Formula; Space group; Case; Method; Remark; Result
amorphous SiO2 with 2.1 OSiMe3 and 2.1 OH per nm²; -; etch step (*O)3Si(OH) + HF(g) + NH3(g) → (*O)2SiF(OH) + *OH + NH3(g) (HF breaking the Si-O back bond, with NH3 as the proton's relay), at the Si that starts bonded to O at 1.60, O at 1.61, O at 1.62 and O at 1.65 Å, whose 1.61 Å bond breaks, 1.45 nm² cell; r²SCAN+rVV10; "this method missed its lab check on barriers; a better way to the gas may need less; a lower path may exist; a proton is already shared or passed in the adsorbed state; one patch of a glass that a learned potential made; one site of one small amorphous model"; largest forward energy span between any two states of the reaction profile, including desorption 2.26 eV
LaCl3(10-10); -; reaction La(HCOO)2* + Cl* → La vacancy + LaCl(HCOO)2(g) at a top La atom (originally bonded to 8 Cl), 1.96 nm² cell; r²SCAN+rVV10; not checked against measurements; desorption energy of the etching product 5.00 eV
cyclo-CH(O)CHCHCHCHCH adsorbed on W(110); -; -; r²SCAN+rVV10//rev-vdW-DF2; the same calculation in rev-vdW-DF2 missed its lab check; E_f [H₂O(g)/CH₄(g)/H₂(g) reference] 4.29 eV
a single F adatom on Rh(110); -; -; transition-state theory on PBEsol; "the same calculation in r2SCAN+rVV10 missed its lab check on barriers; only a scale, as the barrier is under 3 kT"; k_hop per path along the easiest direction (T = 400 °C) 4.8e+11 s⁻¹
bare (1-102)-oriented α-Al₂O₃ surface; -; "etch step *OH + *OH → *O + H2O(g) (H2O forming from OH and a neighbouring OH; once the site has reacted with 2 HF), computational cell spanning 1.22 nm² in the surface plane"; transition-state theory on HSE06-D3(BJ)//r²SCAN+rVV10; "not checked against measurements; the initial surface may have a lower form; the products lie above the transition state"; "log (base 10) of the elementary rate constant for barrier crossing, in 1/s, at a temperature of 25 °C -12.5; log (base 10) of the elementary rate constant for barrier crossing, in 1/s, at a temperature of 250 °C -1.3; log (base 10) of the elementary rate constant for barrier crossing, in 1/s, at a temperature of 600 °C 4.7"
Cl_O defect in a-Ga-Zn-O (Ga/Zn = 1/2); -; at the oxygen site with four zinc nearest neighbours at 1.90, 1.92, 1.95 and 2.04 Å prior to defect formation; r2SCAN; "a learned potential made the glass; not checked against measurements; one site in one model; may include the glass's own relaxation; includes a lasting rearrangement of the glass"; Fermi level, counted upwards from the conduction band minimum, at which the ion takes two electrons and parts into a neutral O vacancy and a distant ion (charge +1) 0.01 eV
polar orthorhombic hafnium(IV) oxide; Pca2₁; H-Sc pair (Hᵢ–Sc(Hf)), charge -2, C1 symmetry, local vibrational mode: the 2nd highest of 3; r2SCAN; -; "deuterium isotopic shift Δν in the harmonic approximation (D substituted for the defect H) -383.7 cm-1; ν(H)/ν(D) (harmonic, H → D at the defect) 1.389"
clean NiSi(010) slab (Miller indices referred to the Pnma cell with b shortest); -; "surface Si atom (bonded to 4 Ni and Si, and to O of the adsorbate; 0.1 Å above the adsorbate-free surface's top heavy atom; one of 2 alike) beside intact adsorbed SO2, coverage 0.89 × 10¹⁴ cm⁻²"; r²SCAN ΔSCF on r²SCAN+rVV10 geometries; "its lab check passed, but had no case like this; the thin slab distorts; the surface is metastable, as it has a lower form"; "binding energy of the Si 2p3/2 photoemission line (zero at the Fermi level, calibrated using one measured line) 99.85 eV; ΔE_B(Si 2p3/2) relative to the substrate line 0.29 eV; Si 2p3/2 core-level shift excluding final-state screening, relative to the same line of the substrate 0.12 eV; final-state relaxation term in BE(Si 2p3/2) − BE(substrate Si 2p3/2) 0.17 eV"
interstitial oxygen close to the interface of m-HfO₂(001) with amorphous SiO₂; -; 0.3 Å into the monoclinic HfO2 from interface 2, bonded to 2 O at charge +2, bonded to 2 Hf + 1 Si at charge -2; r2SCAN; "one site in one model; shallow levels aren't counted; the defect moves or rebonds away from this site; its depth differs with its charge"; "equilibrium defect charge state for E_F at the monoclinic HfO₂ VBM 1 e; stable charge state for a Fermi level at the conduction band bottom of monoclinic HfO₂ -2 e"
single chlorine atom on the (100) face of gold; -; -; r²SCAN+rVV10; -; "nearest-neighbour distance to Au at the preferred adsorption site 2.49 Å; adatom height at the lowest-energy site, relative to the outermost atom of the clean surface 1.95 Å; atoms-in-molecules (AIM) charge at the lowest-energy site -0.43 e; abs(m_s) of the adatom from Hirshfeld partitioning, lowest-energy adsorption site 0.00 Bohr magnetons"
ruthenium monoaluminide (RuAl); Pm-3m; pair of carbon and nitrogen interstitials, CsCl type structure, 108-site supercell, 2.38 Å apart, sharing 1 host neighbour, C beside 2 Al and 4 Ru, N beside 2 Al and 2 Ru; r2SCAN; not checked against measurements; binding energy (positive for attraction) -0.884 eV
H₂O* + Cl* → HCl* + OH* on Mo(321) predosed to 7.2 Cl per nm²; -; 1.11 nm² of surface per periodic cell; harmonic transition-state theory on RPBE//rev-vdW-DF2; -; "200 °C forward rate constant per site at unit coverages, log10(k/s⁻¹) 4.4; 300 °C forward rate constant per site at unit coverages, log10(k/s⁻¹) 5.8; 400 °C forward rate constant per site at unit coverages, log10(k/s⁻¹) 6.8; log10(k_rev/s⁻¹) at 300 °C, per site at unit coverages 7.2"
a-In–Ga–Zn–O with cation ratio In:Ga:Zn = 2:1:3; -; "O atom (neighbours Ga at 1.88 Å (which has 5 O), Zn at 2.02 Å (5 O), In at 2.21 Å (6 O), In at 2.38 Å (4 O); 3.44 Å from the defect) at an O vacancy (charge 0; the missing O was bonded to 1 In, 1 Ga and 2 Zn; nearest metals Zn at 1.7 Å, In at 1.7 Å, Ga at 2.0 Å, Zn at 2.4 Å and Zn at 3.5 Å), 1 eV smearing, energy calibration from the experimental ZnO peak position"; LAK with a full core hole on r²SCAN geometries; "not checked against measurements; a learned potential made the glass; it may ionize in a larger cell; includes a lasting rearrangement of the glass"; "absolute height of the 1st of 3 peaks in the oxygen K-edge absorption spectrum 1.14 Mb; O K-edge XAS peak cross-section (peak 2 of 3) 0.92 Mb; maximum cross-section of the 3rd of 3 peaks in the O K-edge absorption spectrum 0.37 Mb"
C; Fd-3m; Hg on C's site, charge -1, spin 1/2, about C3v symmetry; HSE06; -; "N↑ − N↓ summed over all C atoms 0.84 electrons; N↑ − N↓ summed over all Hg atoms 0.16 electrons"
antipolar orthorhombic (Pbca) Hf0.5Zr0.5O2 with Ga on 12.5% of the cation sites and compensating vacancies on 3.12% of the O sites; -; clamped to the polar phase's (111) plane at +2% biaxial strain, in its own lowest orientation, one quasi-random Hf14Zr14Ga4O62 cell; r²SCAN+rVV10; not checked against measurements; "smallest pseudocubic lattice constant 5.036 Å; middle pseudocubic lattice parameter 5.089 Å; largest of the three pseudocubic cell lengths 5.270 Å"
bare Ta(110); -; "C atom (in C4H12NSi; bonded to 3 H and Si, and to Ta of the surface) of reacted SiMe2(NMe2)2 (split into C4H12NSi (on Ta), C2H5N (on Ta) and H (on Ta)), coverage 0.81 per nm²"; RPBE ΔSCF on r²SCAN+rVV10 geometries; "its lab check passed, but had no case like this; other products may be lower"; binding energy of the C 1s photoemission line (zero at the Fermi level, calibrated using one measured line) 284.05 eV